Computed values

Task: estimate the LAK on r²SCAN geometries result for a Zn atom (neighbours O at 2.06, 2.08, 2.10 and 2.12 Å; H at 1.72 Å; nearest metal Zn at 2.93 Å; 1.72 Å from the defect) at an O vacancy with one H 2.9 Å away (charge -1; as H on metal; the missing O was bonded to 4 Zn; the metals nearest to the vacant site are Zn at 1.5 Å, Zn at 1.6 Å, Zn at 1.8 Å, Zn at 2.3 Å and Zn at 3.2 Å) in amorphous ternary oxide containing indium and zinc in a mole ratio of 1 to 2 (remark: such values missed their lab check; a learned potential made the glass; it may ionize in a larger cell; metals trap two of the electrons, and in HSE06 such forms are almost never as stable as charge +1).
Answer: ⁶⁷Zn quadrupole coupling constant (C_Q) -12.9 MHz and ηQ 0.29

Q: What does r²SCAN with semicore states give for a Zn atom (bonded to 4 O at 1.93 to 2.26 Å) in amorphous ternary oxide containing gallium and zinc in a mole ratio of 1 to 5 (defect-free, quenched sample 7) (remark: such values missed their lab check; a learned potential made the glass)?
A: The ⁶⁷Zn quadrupole coupling constant (C_Q) is 35.0 MHz.

Task: estimate the r2SCAN result for a Zn atom (bonded to 4 O; 2.55 Å from the defect) at interstitial H (charge +1; as a hydroxyl; nearest metals Zn at 2.4 Å, Zn at 2.5 Å, Zn at 2.5 Å, Zn at 2.6 Å and In at 2.7 Å) in amorphous ternary oxide containing indium and zinc in a mole ratio of 1 to 5 (remark: such values missed their lab check; a learned potential made the glass).
Answer: ⁶⁷Zn quadrupole coupling constant (C_Q) -15.3 MHz and ηQ 0.37

Q: What does HSE06 on r²SCAN geometries give for a Zn atom (bonded to 3 O; to 4 O without the defect; 3.16 Å from the defect) at an O vacancy holding two H (charge 0; as two H on metals; the missing O was bonded to 1 In and 3 Zn; nearest metals Zn at 1.8 Å, In at 1.9 Å, Zn at 2.0 Å, Zn at 3.2 Å and Zn at 3.2 Å) in a-InGaZnO₄ (low density, 4.75 g/cc) (remark: such values missed their lab check; a learned potential made the glass; includes a lasting rearrangement of the glass)?
A: The ⁶⁷Zn quadrupole coupling constant (C_Q) is 46.9 MHz.

Q: What does HSE06 on r²SCAN geometries give for a Zn atom (bonded to 4 O; 2.98 Å from the defect) at interstitial H (charge -1; as H on metal; nearest metals Zn at 1.7 Å, Ga at 1.8 Å, Ga at 2.7 Å, Zn at 2.8 Å and Zn at 3.0 Å) in amorphous Ga-Zn oxide (Ga:Zn = 1:2) (remark: such values missed their lab check; a learned potential made the glass; usually not the lowest form at this charge; includes a lasting rearrangement of the glass)?
A: The ⁶⁷Zn quadrupole coupling constant (C_Q) is 26.1 MHz.

Task: estimate the LAK on r²SCAN geometries result for a Zn atom (bonded to 4 O at 1.95 to 2.00 Å) (the higher in coupling of 2 such) in amorphous ternary oxide containing indium and zinc in a mole ratio of 1 to 1 (defect-free, quenched sample 7) (remark: such values missed their lab check; a learned potential made the glass).
Answer: ⁶⁷Zn quadrupole coupling constant (C_Q) 17.5 MHz

Q: What does LAK on r²SCAN geometries give for a Zn atom (bonded to 4 O; 2.53 Å from the defect) at interstitial H (charge +1; as a hydroxyl; nearest metals Ga at 2.3 Å, Zn at 2.5 Å, Ga at 2.7 Å, In at 2.7 Å and Ga at 3.0 Å) in amorphous InGaZnO_x (In/Ga/Zn molar ratio 3/2/1) (remark: such values missed their lab check; a learned potential made the glass)?
A: The ⁶⁷Zn quadrupole coupling constant (C_Q) is 25.7 MHz.

Task: estimate the LAK on r²SCAN geometries result for a Zn atom (bonded to 5 O; 2.80 Å from the defect) at interstitial H (charge -1; as H on metal; nearest metals Ga at 1.6 Å, Ga at 1.8 Å, Zn at 2.8 Å, Ga at 3.1 Å and In at 3.2 Å) in amorphous InGaZnO_x (In/Ga/Zn molar ratio 1/4/1) (remark: such values missed their lab check; a learned potential made the glass; usually not the lowest form at this charge).
Answer: ⁶⁷Zn quadrupole coupling constant (C_Q) 14.9 MHz

Q: What does LAK on r²SCAN geometries give for a Zn atom (bonded to 5 O at 2.01 to 2.27 Å) in amorphous ternary oxide containing indium and zinc in a mole ratio of 5 to 1 (defect-free, quenched sample 3) (remark: such values missed their lab check; a learned potential made the glass)?
A: The ⁶⁷Zn quadrupole coupling constant (C_Q) is 13.0 MHz.

Task: estimate the LAK on r²SCAN geometries result for a Zn atom (bonded to 4 O; 3.39 Å from the defect) at interstitial H (charge +1; as a hydroxyl; nearest metals Zn at 2.3 Å, Zn at 2.5 Å, Zn at 2.5 Å, Zn at 2.5 Å and In at 2.6 Å) in amorphous ternary oxide containing indium and zinc in a mole ratio of 1 to 3 (remark: such values missed their lab check; a learned potential made the glass).
Answer: ⁶⁷Zn quadrupole coupling constant (C_Q) 15.3 MHz

Q: What does r2SCAN give for a Zn atom (bonded to 4 O; 3.48 Å from the defect) at interstitial H (charge -1; as a hydroxyl; nearest metals In at 2.5 Å, In at 2.5 Å, Zn at 2.5 Å, In at 2.6 Å and In at 2.7 Å) in amorphous InGaZnO_x (In/Ga/Zn molar ratio 5/1/3) (remark: such values missed their lab check; a learned potential made the glass; it may ionize in a larger cell; metals trap two of the electrons, and in HSE06 such forms are almost never as stable as charge +1; includes a lasting rearrangement of the glass; the sign means little, as η is near 1)?
A: The ⁶⁷Zn quadrupole coupling constant (C_Q) is -20.2 MHz and the ηQ is 0.97.

Task: estimate the HSE06 on r²SCAN geometries result for a Zn atom (bonded to 4 O; 3.95 Å from the defect) at interstitial H (charge -1; as H on metal; nearest metals In at 1.9 Å, In at 2.0 Å, Zn at 2.3 Å, Zn at 2.8 Å and In at 3.2 Å) in amorphous InGaZnO_x (In/Ga/Zn molar ratio 3/1/2) (remark: such values missed their lab check; a learned potential made the glass; usually not the lowest form at this charge).
Answer: ⁶⁷Zn quadrupole coupling constant (C_Q) -28.3 MHz

Task: estimate the LAK on r²SCAN geometries result for a Zn atom (bonded to 4 O; 3.94 Å from the defect) at an O vacancy (charge +2; the missing O was bonded to 2 Ga and 1 Zn; nearest metals Zn at 1.9 Å, Ga at 2.5 Å, Ga at 2.8 Å, Ga at 2.8 Å and Ga at 3.2 Å) in amorphous ternary oxide containing gallium and zinc in a mole ratio of 2 to 1 (remark: such values missed their lab check; a learned potential made the glass).
Answer: ⁶⁷Zn quadrupole coupling constant (C_Q) 51.4 MHz

Task: estimate the LAK on r²SCAN geometries result for a Zn atom (bonded to 4 O; 3.63 Å from the defect) at an O vacancy (charge +2; the missing O was bonded to 2 In and 2 Zn; nearest metals In at 2.2 Å, Zn at 2.5 Å, Zn at 2.5 Å, Zn at 2.9 Å and Zn at 3.2 Å) in amorphous InGaZnO_x (In/Ga/Zn molar ratio 5/1/6) (remark: such values missed their lab check; a learned potential made the glass; includes a lasting rearrangement of the glass).
Answer: ⁶⁷Zn quadrupole coupling constant (C_Q) -20.2 MHz

Q: What does HSE06 on r²SCAN geometries give for a Zn atom (bonded to 4 O; 3.85 Å from the defect) at an O vacancy holding two H (charge 0; as two H on metals; the missing O was bonded to 2 Ga and 1 Zn; nearest metals Ga at 1.8 Å, Ga at 2.1 Å, Zn at 2.1 Å, Ga at 3.5 Å and Zn at 3.7 Å) in amorphous Ga-Zn oxide (Ga:Zn = 1:1) (remark: such values missed their lab check; a learned potential made the glass)?
A: The ⁶⁷Zn quadrupole coupling constant (C_Q) is 22.0 MHz.

Q: What does LAK on r²SCAN geometries give for a Zn atom (bonded to 5 O; to 4 O without the defect; 3.23 Å from the defect) at an O vacancy holding one H (charge -1; as H on metal; the missing O was bonded to 1 In, 1 Ga and 2 Zn; nearest metals Zn at 1.6 Å, Ga at 1.7 Å, Zn at 2.0 Å, In at 2.6 Å and Zn at 3.2 Å) in amorphous InGaZnO_x (In/Ga/Zn molar ratio 4/2/3) (remark: such values missed their lab check; a learned potential made the glass; it may ionize in a larger cell; metals trap two of the electrons, and in HSE06 such forms are almost never as stable as charge +1)?
A: The ⁶⁷Zn quadrupole coupling constant (C_Q) is 38.5 MHz.

Task: estimate the HSE06 on r²SCAN geometries result for a Zn atom (bonded to 4 O; 3.27 Å from the defect) at interstitial H (charge -1; as a hydroxyl; nearest metals Zn at 2.5 Å, Ga at 2.5 Å, Ga at 2.6 Å, Zn at 2.9 Å and Ga at 3.1 Å) in amorphous InGaZnO_x (In/Ga/Zn molar ratio 1/2/1) (remark: such values missed their lab check; a learned potential made the glass; it may ionize in a larger cell; metals trap two of the electrons, and in HSE06 such forms are almost never as stable as charge +1; includes a lasting rearrangement of the glass).
Answer: ⁶⁷Zn quadrupole coupling constant (C_Q) 17.6 MHz

Task: estimate the HSE06 on r²SCAN geometries result for a Zn atom (neighbours O at 1.94, 1.98 and 2.01 Å; H at 1.67 Å; nearest metal Zn at 2.79 Å; 1.67 Å from the defect) at an O vacancy holding one H (charge +1; as H on metal; the missing O was bonded to 1 In and 2 Zn; nearest metals Zn at 1.8 Å, In at 2.0 Å, Zn at 2.6 Å, Zn at 3.4 Å and Zn at 3.4 Å) in amorphous InGaZnO_x (In/Ga/Zn molar ratio 2/1/3) (remark: such values missed their lab check; a learned potential made the glass).
Answer: ⁶⁷Zn quadrupole coupling constant (C_Q) 25.0 MHz and ηQ 0.16

Task: estimate the HSE06 on r²SCAN geometries result for a Zn atom (with a share of the trapped electrons; neighbours O at 2.02, 2.02 and 2.08 Å; nearest metal Ga at 2.46 Å; 1.74 Å from the defect) at an O vacancy (charge 0; the missing O was bonded to 1 Ga and 3 Zn; nearest metals Ga at 1.4 Å, Zn at 1.7 Å, Zn at 1.8 Å, Zn at 2.5 Å and Zn at 3.5 Å) in amorphous InGaZnO_x (In/Ga/Zn molar ratio 1/3/6) (remark: such values missed their lab check; a learned potential made the glass).
Answer: ⁶⁷Zn quadrupole coupling constant (C_Q) 24.5 MHz and ηQ 0.46

Task: estimate the LAK on r²SCAN geometries result for a Zn atom (bonded to 4 O; 3.69 Å from the defect) at an O vacancy holding one H (charge -1; as H on metal; the missing O was bonded to 3 In; nearest metals In at 1.8 Å, In at 2.0 Å, In at 3.0 Å, In at 3.5 Å and Zn at 3.5 Å) in amorphous ternary oxide containing indium and zinc in a mole ratio of 2 to 1 (remark: such values missed their lab check; a learned potential made the glass; it may ionize in a larger cell; metals trap two of the electrons, and in HSE06 such forms are almost never as stable as charge +1; includes a lasting rearrangement of the glass).
Answer: ⁶⁷Zn quadrupole coupling constant (C_Q) -29.5 MHz

Task: estimate the LAK on r²SCAN geometries result for a Zn atom (bonded to 4 O and 1 H; to 4 O without the defect; 1.87 Å from the defect) at an O vacancy with one H 2.1 Å away (charge -1; as H on metal; the missing O was bonded to 1 Ga and 3 Zn; the metals nearest to the vacant site are Ga at 1.5 Å, Zn at 1.7 Å, Zn at 1.8 Å, Zn at 2.0 Å and Zn at 3.3 Å) in amorphous InGaZnO_x (In/Ga/Zn molar ratio 1/1/2) (remark: such values missed their lab check; a learned potential made the glass; it may ionize in a larger cell; metals trap two of the electrons, and in HSE06 such forms are almost never as stable as charge +1).
Answer: ⁶⁷Zn quadrupole coupling constant (C_Q) -11.7 MHz

Q: What does r2SCAN give for a Zn atom (bonded to 4 O; 3.34 Å from the defect) at an O vacancy (charge 0; the missing O was bonded to 1 In and 2 Ga; nearest metals Ga at 1.1 Å, Ga at 1.7 Å, In at 2.6 Å, In at 3.0 Å and Zn at 3.3 Å) in amorphous InGaZnO_x (In/Ga/Zn molar ratio 2/1/1) (remark: such values missed their lab check; a learned potential made the glass)?
A: The ⁶⁷Zn quadrupole coupling constant (C_Q) is -17.9 MHz and the ηQ is 0.85.

Task: estimate the r2SCAN result for a Zn atom (bonded to 4 O; 3.59 Å from the defect) at an O vacancy with one H 2.9 Å away (charge -1; as H on metal; the missing O was bonded to 2 Ga and 1 Zn; the metals nearest to the vacant site are In at 2.1 Å, In at 2.1 Å, Zn at 2.2 Å, Zn at 3.3 Å and Ga at 3.4 Å) in amorphous InGaZnO_x (In/Ga/Zn molar ratio 2/1/2) (remark: such values missed their lab check; a learned potential made the glass; it may ionize in a larger cell; metals trap two of the electrons, and in HSE06 such forms are almost never as stable as charge +1; includes a lasting rearrangement of the glass).
Answer: ⁶⁷Zn quadrupole coupling constant (C_Q) 16.0 MHz and ηQ 0.62